Nb2W2S5Se3 in Pm by GFN1-xTB (tight binding) => shear modulus (Hill average) 21.97 GPa, Young's modulus (Hill average) 58.29 GPa, Poisson's ratio (Hill average) 0.327
GaAl3Be2O8 in Pm, monoclinic by MACE-MPA-0 (machine-learned potential) => shear modulus (Hill average) 63.27 GPa, Young's modulus (Hill average) 166.7 GPa, highest zone-centre vibration of the computed cell 857.4 cm⁻¹, energy of mixing from BeGa2O4 and BeAl2O4 in the P21/m structure 6.332 meV/atom, Poisson's ratio (Hill average) 0.317, longitudinal speed of sound in a polycrystal 8.553 km/s
BiScLi2S4 in C2/m, monoclinic by PBE => shear modulus (Hill average) 25.21 GPa, Young's modulus (Hill average) 63.37 GPa, Poisson's ratio (Hill average) 0.257, longitudinal speed of sound in a polycrystal 4.333 km/s, transverse speed of sound in a polycrystal 2.478 km/s
HfZrCl8 in P2 by PBE+D3(BJ) => shear modulus (Hill average) 6.48 GPa, Young's modulus (Hill average) 16.39 GPa, highest zone-centre vibration of the computed cell 392.5 cm⁻¹, energy of mixing from HfCl4 and ZrCl4 in the P2/c structure -0.108 meV/atom